Computed values

We ran harmonic transition-state theory on r2SCAN+rVV10//rev-vdW-DF2 on the reaction Ru(PhEt)(chd)* → Ru(cyclo[CH2CHCHCHCHCH])(PhEt)* + H* on Ru(0001) precovered with 5.0 H per nm² (1.59 nm² cell, PhEt: ethylbenzene, chd: 1,3-cyclohexadiene) (remark: the same calculation in rev-vdW-DF2 missed its lab check on clean surfaces' barriers; the search may have missed a lower arrangement of the layer; may be too fast, as any rise to the separated fragments isn't counted) and found that its log10 of the forward rate constant in s⁻¹ (200 °C) is 0.2, its log10 of the forward rate constant in s⁻¹ (300 °C) is 2.4 and its log10 of the forward rate constant in s⁻¹ (400 °C) is 4.0. We ran harmonic transition-state theory on rev-vdW-DF2 on the reaction MoCp(CO)2(NO)* → Mo(CO)2(NO)* + (Cp)* on Mo(110) precovered with 11.4 H per nm² (1.75 nm² surface supercell) (remark: this method missed its lab check on clean surfaces' barriers; an adsorbed state may be short-lived; DFT didn't follow the whole path; may be too fast, as any rise to the separated fragments isn't counted) and found that its log10 of the forward rate constant in s⁻¹ (200 °C) is -31.6, its log10 of the forward rate constant in s⁻¹ (300 °C) is -23.7 and its log10 of the forward rate constant in s⁻¹ (400 °C) is -18.1.